First-principles data

Within PBEsol, AsTeY in Pnma, No. 62 is found to have a real refractive index (589 nm) of 2.777, a real refractive index (193 nm) of 1.295 and an extinction coefficient κ (λ = 193 nm) of 2.279.

Fe$_3$Mn$_4$Pd in Fmmm, No. 69 was studied in RPA@PBEsol (remark: doubtful: it includes the strain energy of another functional's geometry), where its E$_f$ equals 0.12 eV per atom.

La2Y4Li5Cu in I4/mmm was studied in PBEsol, where its density of electronic states g(E) within roughly 0.4 eV on either side of the Fermi level equals 1.187 states/eV per atom.

NbTi2SSe5 in P3m1 (+2% biaxial strain in the (0001) plane) was studied in rev-vdW-DF2, where its density of electronic states g(E) within roughly 0.2 eV on either side of the Fermi level equals 0.465 states/eV per atom, its strain-induced change in total energy equals 7.148 meV per atom and its average in-plane normal stress (+ tensile, − compressive) equals 2.632 GPa.

Cu2Bi2O2SSe in P4mm was studied in r2SCAN+D4 (remark: doubtful: it includes the strain energy of another functional's geometry), where its E$_f$ equals -0.82 eV per atom.

In$_2$Ir$_4$MoW in P4/mmm, No. 123 was studied in PET-OMat-S (machine-learned potential), where its bulk modulus equals 228 GPa.

Within HSE06, Cu$_4$Pt$_3$ in R3m, No. 160 (-2% biaxial strain parallel to (0001)) is found to have a density of electronic states g(E) within roughly 0.2 eV on either side of the Fermi level of 0.299 states/eV per atom.

Within vdW-DF, BaCaMnO4 in I4mm is found to have a largest single-site spin moment (m$_{max}$) of 2.462 μ_B.

Within r2SCAN, AuY in Cmcm, No. 63 is found to have a cell length a of 3.741 Å, a b-axis lattice constant of 10.97 Å, a unit-cell edge length c of 4.637 Å, a crystal density of 9.976 g/cm3 and an average nearest-neighbor distance ⟨d$_{NN}$⟩ of 3.009 Å.

Within SevenNet-l3i5 (machine-learned potential), AsRbZn in P6$_3$/mmc, No. 194 is found to have a cell volume per atom of 29.7 Å³/atom.

Within HSE06, Cs4SrCaMg2Bi4 in C2 (remark: doubtful: it includes the strain energy of another functional's geometry) is found to have an E − E(I-42m ordering) of -9.103 meV per atom.

Within HSE06, GaMg$_2$O$_6$V in R3, No. 146 (lattice parameters set to Mg$_2$InVO$_6$ values) is found to have a computed lowest direct band-gap energy E$_{dir}$ of 3.513 eV and a hole conductivity effective mass (directional harmonic mean) of 1.422 m_e.